Simulation summary

When VW (Cmmm) is calculated with revPBE, the volume is 15.0 Å³/atom.

When ordered Hf0.5Ti0.5N (Cm) is calculated with DFT-PBEsol, the volume is 10.4 Å³/atom.

When La2OSe2 (P21/c) is calculated with DFT-PBEsol, the shortest distance from La to its first shell of neighbours is 2.387 Å and the longest distance from La to its first shell of neighbours is 2.435 Å.

When PtSiV (P63/mmc) (-0.75% biaxial strain in the (0001) plane) is calculated with DFT-PBEsol, the density of states within about 0.2 eV of the Fermi level is 0.917 states/eV per atom, the spin polarisation near the Fermi level is 9.62 %, the largest spin moment on one atom is 0.346 μB, the energy relative to the unstrained cell is 2.331 meV/atom and the mean in-plane stress, positive in tension is -3.590 GPa.

When CoS (P63/mmc) (at 2 GPa) is calculated with DFT-HSE06, the computed band gap is 0.00 eV.

When MgZnO2 (P-6m2) (-0.75% biaxial strain in the (10-10) plane) is calculated with PBE+U, the hole mass (harmonic mean over directions) is 1.082 m_e, the energy relative to the unstrained cell is 0.735 meV/atom and the mean in-plane stress, positive in tension is -1.259 GPa.

We ran DFT-PBEsol on Al3As2P (P3m1) (at 3 GPa) and found that its lattice constant a is 3.919 Å, its lattice constant c is 9.602 Å, its density is 3.403 g/cm³, its mean distance to the nearest neighbour is 2.384 Å, its shortest distance from As to its first shell of neighbours is 2.413 Å and its longest distance from As to its first shell of neighbours is 2.428 Å.

When Ge2SSe3Sn2 (Pm) (at 3 GPa) is calculated with PBEsol0, the computed smallest direct gap is 1.876 eV.